Calculations on GaAl3PAs3 (R3m) with DFT (PBE) yield a lattice constant a of 4.015 Å, a lattice constant c of 39.33 Å, a density of 3.686 g/cm³, a mean distance to the nearest neighbour of 2.444 Å and a shortest distance between two atoms of 2.389 Å.
Calculations on In5GaAs5Sb (P3m1) with DFT (PBEsol) yield a lattice constant a of 4.293 Å and a lattice constant c of 21.28 Å.
With r2SCAN meta-GGA, we obtain for C substituting for N (site 3 of 4) in Ta5NbN6 (Pmm2) (1 in 12) a lattice constant a of 2.950 Å, a lattice constant b of 8.654 Å, a lattice constant c of 5.112 Å, a mean distance from the doped site to its 6 nearest neighbours of 2.224 Å and a change in volume per atom of 0.486 %.
Calculations on Sb4Te3Se3 (P1) with DFT-LDA yield a lattice constant a of 4.129 Å, a lattice constant b of 7.120 Å and a lattice constant c of 9.927 Å.
Calculations on a manganese substitutional on niobium in TaNb2P3 (P-6m2) (substituted fraction x = 1/8) with DFT (PBE) yield a lattice constant a of 3.319 Å, a lattice constant c of 9.922 Å, a mean distance from the doped site to its 6 nearest neighbours of 2.486 Å and a change in volume per atom of -1.486 %.
With rev-vdW-DF2, we obtain for ScSnSbTe4 (R3m) a lattice constant a of 4.279 Å, a lattice constant c of 41.62 Å, a density of 6.008 g/cm³, a mean distance to the nearest neighbour of 2.991 Å and a mean spacing of the layers of 13.87 Å.
Calculations on Sb6STe8 (C2/m) with PBE+D3(BJ) yield a lattice constant a of 21.94 Å, a lattice constant b of 4.224 Å, a lattice constant c of 10.18 Å, a density of 6.463 g/cm³, a mean distance to the nearest neighbour of 2.986 Å and a β of the conventional cell of 103.8 °.
With DFT (PBEsol), we obtain for a chlorine substitutional on oxygen in rutile RuO2 (x_Cl = 12.5%) a lattice constant a of 4.616 Å, a lattice constant c of 3.127 Å, a mean distance from the doped site to its 3 nearest neighbours of 2.245 Å and a change in volume per atom of 7.732 %.